Simulation summary

bare Pt(111), surface Pt atom (bonded to H and 9 Pt; level with the adsorbate-free surface's top heavy atom; one of 5 alike) beside reacted AsH3 (split into As (on Pt) and 3 × H (on Pt)), coverage 0.94 per nm²; RPBE ΔSCF on r2SCAN+rVV10 geometries (remark: its lab check passed, but had no case like this; other products may be lower); binding energy of the Pt 4f7/2 photoemission line (zero at the Fermi level, calibrated using one measured line) 70.89 eV; EB(Pt 4f7/2) − EB(substrate Pt 4f7/2) -0.17 eV